Computed values

Mo (Im-3m), Cu-O pair (Cu on Mo's site and interstitial O), supercell of 108 sites, d_pair = 1.96 Å, no host neighbors in common, CN(O–Mo) = 5 / PBEsol on rescaled r²SCAN geometries (remark: not checked against measurements; the interaction reaches far, so further shells and periodic images may matter) / binding energy (positive for attraction): 1.009 eV